Calculated properties

We ran PET-OMAD, anharmonic (SCPH) (on a structure that the potential relaxed and DFT didn't) on AgBiF4 in P4/mmm, No. 123 (temperature: 300) and found that its minimum static SCPH frequency in the supercell at room temperature with a machine-learning interatomic potential is -48 cm^-1, its static frequency of the softest cell-doubling mode at room temperature (SCPH, machine-learned potential) is -48 cm^-1, its lowest static optical phonon frequency at Γ, if that mode is polar (SCPH, ML potential, 300 K) is 61 cm^-1 and its SCPH anharmonicity score at room temperature computed with a machine-learned interatomic potential is 0.42. When CsRbNa2(O2)2 in P-3m1, No. 164 (temperature: 300) is calculated with PET-MAD, anharmonic (SCPH) (on a structure that the potential relaxed and DFT didn't), the minimum static SCPH frequency in the supercell at room temperature with a machine-learning interatomic potential is 31 cm^-1, the static frequency of the softest cell-doubling mode at room temperature (SCPH, machine-learned potential) is 31 cm^-1, the lowest static optical phonon frequency at Γ, if that mode is polar (SCPH, ML potential, 300 K) is 51 cm^-1, the SCPH anharmonicity score at room temperature computed with a machine-learned interatomic potential is 0.33, the F_vib(300 K, SCPH, MLIP) is -4.5 meV per atom and the temperature above which the structure is dynamically stable by SCPH with a machine-learning interatomic potential is 0.0 K. When AgI in Fm-3m, No. 225 (temperature: 300) is calculated with PET-MAD, anharmonic (SCPH) (on a structure that the potential relaxed and DFT didn't), the minimum static SCPH frequency in the supercell at room temperature with a machine-learning interatomic potential is 12 cm^-1, the static frequency of the softest cell-doubling mode at room temperature (SCPH, machine-learned potential) is 15 cm^-1, the lowest static optical phonon frequency at Γ, if that mode is polar (SCPH, ML potential, 300 K) is 42 cm^-1, the SCPH anharmonicity score at room temperature computed with a machine-learned interatomic potential is 0.60, the F_vib(300 K, SCPH, MLIP) is -105.0 meV per atom and the temperature above which the structure is dynamically stable by SCPH with a machine-learning interatomic potential is 0.0 K. When CsK2PO4 in I-42m, No. 121 (temperature: 300) is calculated with PET-OMAD, anharmonic (SCPH) (on a structure that the potential relaxed and DFT didn't), the minimum static SCPH frequency in the supercell at room temperature with a machine-learning interatomic potential is -36 cm^-1, the static frequency of the softest cell-doubling mode at room temperature (SCPH, machine-learned potential) is -36 cm^-1, the lowest static optical phonon frequency at Γ, if that mode is polar (SCPH, ML potential, 300 K) is 37 cm^-1 and the SCPH anharmonicity score at room temperature computed with a machine-learned interatomic potential is 0.32. We ran PET-MAD, anharmonic (SCPH), on a structure that the potential relaxed and DFT didn't on Al2SnSb2 in Pnma, No. 62 (temperature: 300) and found that its minimum static SCPH frequency in the supercell at room temperature with a machine-learning interatomic potential is 14 cm^-1, its static frequency of the softest cell-doubling mode at room temperature (SCPH, machine-learned potential) is 14 cm^-1, its lattice anharmonicity σ for thermal plus zero-point displacements at room temperature by SCPH with a machine-learning force field is 0.19, its F_vib(300 K, SCPH, MLIP) is -25.4 meV per atom and its temperature above which the structure is dynamically stable by SCPH with a machine-learning interatomic potential is 0.0 K. When SnGeTe2 in R-3m, No. 166 (temperature: 300) is calculated with PET-OMAD, anharmonic (SCPH) (on a structure that the potential relaxed and DFT didn't), the minimum static SCPH frequency in the supercell at room temperature with a machine-learning interatomic potential is 31 cm^-1, the static frequency of the softest cell-doubling mode at room temperature (SCPH, machine-learned potential) is 37 cm^-1, the lowest static optical phonon frequency at Γ, if that mode is polar (SCPH, ML potential, 300 K) is 39 cm^-1, the SCPH anharmonicity score at room temperature computed with a machine-learned interatomic potential is 0.35 and the F_vib(300 K, SCPH, MLIP) is -70.6 meV per atom. When Li2AgPr3Cl12 in P-6, No. 174 (temperature: 300) is calculated with PET-OMat, anharmonic (SCPH), on a structure that the potential relaxed and DFT didn't, the minimum static SCPH frequency in the supercell at room temperature with a machine-learning interatomic potential is -20 cm^-1, the static frequency of the softest cell-doubling mode at room temperature (SCPH, machine-learned potential) is -19 cm^-1, the lowest static optical phonon frequency at Γ, if that mode is polar (SCPH, ML potential, 300 K) is -20 cm^-1, the lattice anharmonicity σ for thermal plus zero-point displacements at room temperature by SCPH with a machine-learning force field is 0.42 and the degree of anharmonicity σ at room temperature from SCPH with a machine-learning interatomic potential, neglecting zero-point vibrations is 0.42. We ran PET-MAD, anharmonic (SCPH), on a structure that the potential relaxed and DFT didn't on CsAl2OF5 in I-4m2, No. 119 (temperature: 300) and found that its minimum static SCPH frequency in the supercell at room temperature with a machine-learning interatomic potential is 48 cm^-1, its static frequency of the softest cell-doubling mode at room temperature (SCPH, machine-learned potential) is 48 cm^-1, its lowest static optical phonon frequency at Γ, if that mode is polar (SCPH, ML potential, 300 K) is 70 cm^-1, its SCPH anharmonicity score at room temperature computed with a machine-learned interatomic potential is 0.22, its F_vib(300 K, SCPH, MLIP) is 34.4 meV per atom and its temperature above which the structure is dynamically stable by SCPH with a machine-learning interatomic potential is 0.0 K. We ran PET-OMAD, anharmonic (SCPH) (on a structure that the potential relaxed and DFT didn't) on LiCaI3 in R3c, No. 161 (temperature: 300) and found that its minimum static SCPH frequency in the supercell at room temperature with a machine-learning interatomic potential is 18 cm^-1, its static frequency of the softest cell-doubling mode at room temperature (SCPH, machine-learned potential) is 25 cm^-1, its lowest static optical phonon frequency at Γ, if that mode is polar (SCPH, ML potential, 300 K) is 36 cm^-1, its SCPH anharmonicity score at room temperature computed with a machine-learned interatomic potential is 0.38, its F_vib(300 K, SCPH, MLIP) is -67.5 meV per atom and its temperature above which the structure is dynamically stable by SCPH with a machine-learning interatomic potential is 0.0 K. We ran PET-OMAD, anharmonic (SCPH) (on a structure that the potential relaxed and DFT didn't) on PbBr2 in P-62m, No. 189 (temperature: 300) and found that its minimum static SCPH frequency in the supercell at room temperature with a machine-learning interatomic potential is -21 cm^-1, its static frequency of the softest cell-doubling mode at room temperature (SCPH, machine-learned potential) is -21 cm^-1, its lowest static optical phonon frequency at Γ, if that mode is polar (SCPH, ML potential, 300 K) is -8 cm^-1 and its SCPH anharmonicity score at room temperature computed with a machine-learned interatomic potential is 0.65. We ran PET-MAD, anharmonic (SCPH), on a structure that the potential relaxed and DFT didn't on HfZrF8 in P-42m, No. 111 (temperature: 300) and found that its minimum static SCPH frequency in the supercell at room temperature with a machine-learning interatomic potential is -18 cm^-1, its static frequency of the softest cell-doubling mode at room temperature (SCPH, machine-learned potential) is 67 cm^-1, its SCPH anharmonicity score at room temperature computed with a machine-learned interatomic potential is 0.24 and its temperature above which the structure is dynamically stable by SCPH with a machine-learning interatomic potential is 550 K. We ran PET-OMAD, anharmonic (SCPH) (on a structure that the potential relaxed and DFT didn't) on NaZnSb in P63mc (temperature: 300) and found that its minimum static SCPH frequency in the supercell at room temperature with a machine-learning interatomic potential is 27 cm^-1, its static frequency of the softest cell-doubling mode at room temperature (SCPH, machine-learned potential) is 49 cm^-1, its SCPH anharmonicity score at room temperature computed with a machine-learned interatomic potential is 0.28, its F_vib(300 K, SCPH, MLIP) is -41.0 meV per atom and its temperature above which the structure is dynamically stable by SCPH with a machine-learning interatomic potential is 0.0 K. When RbScSi in P4/nmm, No. 129 (temperature: 300) is calculated with PET-OMAD, anharmonic (SCPH), on a structure that the potential relaxed and DFT didn't, the minimum static SCPH frequency in the supercell at room temperature with a machine-learning interatomic potential is 28 cm^-1, the static frequency of the softest cell-doubling mode at room temperature (SCPH, machine-learned potential) is 28 cm^-1, the SCPH anharmonicity score at room temperature computed with a machine-learned interatomic potential is 0.22, the F_vib(300 K, SCPH, MLIP) is -35.8 meV per atom and the temperature above which the structure is dynamically stable by SCPH with a machine-learning interatomic potential is 0.0 K. When Ba3PBr3 in Pm-3m (temperature: 300) is calculated with PET-OMAD, anharmonic (SCPH) (on a structure that the potential relaxed and DFT didn't), the minimum static SCPH frequency in the supercell at room temperature with a machine-learning interatomic potential is 19 cm^-1, the static frequency of the softest cell-doubling mode at room temperature (SCPH, machine-learned potential) is 19 cm^-1, the lowest static optical phonon frequency at Γ, if that mode is polar (SCPH, ML potential, 300 K) is 28 cm^-1, the SCPH anharmonicity score at room temperature computed with a machine-learned interatomic potential is 0.31, the F_vib(300 K, SCPH, MLIP) is -75.3 meV per atom and the temperature above which the structure is dynamically stable by SCPH with a machine-learning interatomic potential is 0.0 K. When cubic RbGeBr3 (temperature: 300) is calculated with PET-OMAD, anharmonic (SCPH) (on a structure that the potential relaxed and DFT didn't), the minimum static SCPH frequency in the supercell at room temperature with a machine-learning interatomic potential is -9 cm^-1, the static frequency of the softest cell-doubling mode at room temperature (SCPH, machine-learned potential) is -9 cm^-1, the lowest static optical phonon frequency at Γ, if that mode is polar (SCPH, ML potential, 300 K) is 31 cm^-1, the SCPH anharmonicity score at room temperature computed with a machine-learned interatomic potential is 0.56 and the temperature above which the structure is dynamically stable by SCPH with a machine-learning interatomic potential is 420 K. When Ba2BiScO5 in I4mm, No. 107 (temperature: 300) is calculated with PET-MAD, anharmonic (SCPH), on a structure that the potential relaxed and DFT didn't, the minimum static SCPH frequency in the supercell at room temperature with a machine-learning interatomic potential is 35 cm^-1, the static frequency of the softest cell-doubling mode at room temperature (SCPH, machine-learned potential) is 45 cm^-1, the lowest static optical phonon frequency at Γ, if that mode is polar (SCPH, ML potential, 300 K) is 55 cm^-1, the SCPH anharmonicity score at room temperature computed with a machine-learned interatomic potential is 0.26, the F_vib(300 K, SCPH, MLIP) is 2.6 meV per atom and the temperature above which the structure is dynamically stable by SCPH with a machine-learning interatomic potential is 0.0 K. When Li2CuN in P-3m1 (temperature: 300) is calculated with PET-OMAD, anharmonic (SCPH), on a structure that the potential relaxed and DFT didn't, the minimum static SCPH frequency in the supercell at room temperature with a machine-learning interatomic potential is -32 cm^-1, the static frequency of the softest cell-doubling mode at room temperature (SCPH, machine-learned potential) is -32 cm^-1, the SCPH anharmonicity score at room temperature computed with a machine-learned interatomic potential is 0.27 and the temperature above which the structure is dynamically stable by SCPH with a machine-learning interatomic potential is 670 K. We ran PET-MAD, anharmonic (SCPH), on a structure that the potential relaxed and DFT didn't on NaCuSe in Cmcm, No. 63 (temperature: 300) and found that its minimum static SCPH frequency in the supercell at room temperature with a machine-learning interatomic potential is 16 cm^-1, its static frequency of the softest cell-doubling mode at room temperature (SCPH, machine-learned potential) is 16 cm^-1, its SCPH anharmonicity score at room temperature computed with a machine-learned interatomic potential is 0.33, its F_vib(300 K, SCPH, MLIP) is -49.0 meV per atom and its temperature above which the structure is dynamically stable by SCPH with a machine-learning interatomic potential is 0.0 K. When Mg3SiTe in R3m (temperature: 300) is calculated with PET-MAD, anharmonic (SCPH), on a structure that the potential relaxed and DFT didn't, the minimum static SCPH frequency in the supercell at room temperature with a machine-learning interatomic potential is 29 cm^-1, the static frequency of the softest cell-doubling mode at room temperature (SCPH, machine-learned potential) is 29 cm^-1, the lowest static optical phonon frequency at Γ, if that mode is polar (SCPH, ML potential, 300 K) is 72 cm^-1, the lattice anharmonicity σ for thermal plus zero-point displacements at room temperature by SCPH with a machine-learning force field is 0.24, the F_vib(300 K, SCPH, MLIP) is -8.7 meV per atom and the temperature above which the structure is dynamically stable by SCPH with a machine-learning interatomic potential is 0.0 K. When CsGeI3 in Pm-3m, No. 221 (temperature: 300) is calculated with PET-OMAD, anharmonic (SCPH) (on a structure that the potential relaxed and DFT didn't), the minimum static SCPH frequency in the supercell at room temperature with a machine-learning interatomic potential is -8 cm^-1, the static frequency of the softest cell-doubling mode at room temperature (SCPH, machine-learned potential) is 9 cm^-1, the lowest static optical phonon frequency at Γ, if that mode is polar (SCPH, ML potential, 300 K) is -8 cm^-1, the SCPH anharmonicity score at room temperature computed with a machine-learned interatomic potential is 0.71, the F_vib(300 K, SCPH, MLIP) is -113.2 meV per atom and the temperature above which the structure is dynamically stable by SCPH with a machine-learning interatomic potential is 340 K. We ran PET-OMAD, anharmonic (SCPH) (on a structure that the potential relaxed and DFT didn't) on NaCd4P3 in R-3m, No. 166 (temperature: 300) and found that its minimum static SCPH frequency in the supercell at room temperature with a machine-learning interatomic potential is -15 cm^-1, its static frequency of the softest cell-doubling mode at room temperature (SCPH, machine-learned potential) is 12 cm^-1, its lowest static optical phonon frequency at Γ, if that mode is polar (SCPH, ML potential, 300 K) is 40 cm^-1, its SCPH anharmonicity score at room temperature computed with a machine-learned interatomic potential is 0.37 and its temperature above which the structure is dynamically stable by SCPH with a machine-learning interatomic potential is 1230 K. When NaPbSb in P63mc, No. 186 (temperature: 300) is calculated with PET-OMAD, anharmonic (SCPH) (on a structure that the potential relaxed and DFT didn't), the minimum static SCPH frequency in the supercell at room temperature with a machine-learning interatomic potential is -12 cm^-1, the static frequency of the softest cell-doubling mode at room temperature (SCPH, machine-learned potential) is 9 cm^-1 and the SCPH anharmonicity score at room temperature computed with a machine-learned interatomic potential is 0.42. We ran PET-OMAD, anharmonic (SCPH) (on a structure that the potential relaxed and DFT didn't) on Na3As in P63/mmc, No. 194 (temperature: 300) and found that its minimum static SCPH frequency in the supercell at room temperature with a machine-learning interatomic potential is -24 cm^-1, its static frequency of the softest cell-doubling mode at room temperature (SCPH, machine-learned potential) is 36 cm^-1 and its SCPH anharmonicity score at room temperature computed with a machine-learned interatomic potential is 0.34. We ran PET-MAD, anharmonic (SCPH), on a structure that the potential relaxed and DFT didn't on La2Cu3InP4 in Pm, No. 6 (temperature: 300) and found that its minimum static SCPH frequency in the supercell at room temperature with a machine-learning interatomic potential is 19 cm^-1, its static frequency of the softest cell-doubling mode at room temperature (SCPH, machine-learned potential) is 19 cm^-1, its lowest static optical phonon frequency at Γ, if that mode is polar (SCPH, ML potential, 300 K) is 41 cm^-1, its SCPH anharmonicity score at room temperature computed with a machine-learned interatomic potential is 0.32, its F_vib(300 K, SCPH, MLIP) is -30.0 meV per atom and its temperature above which the structure is dynamically stable by SCPH with a machine-learning interatomic potential is 0.0 K.